{"formula": "bare Ge(100), with buckled dimers (p(2×2))", "case": "surface Ge atom (bonded to 4 Ge, and to Hf of the adsorbate; 1.8 Å below the adsorbate-free surface's top heavy atom) beside the adsorbed product of the step Hf(NMe2)3* → Hf(NMe2)2* + NMe2* (earlier: Hf(NMe2)4 dissociates at its bond to NMe2), coverage 0.78 per nm²", "xc": "r²SCAN on r²SCAN+rVV10 geometries", "remark": "the product may have lower forms", "initial-state Bader charge of Ge (no core hole) [e]": -0.36, "QTAIM charge of Ge in the presence of the core hole, including the hole's charge [e]": -0.63}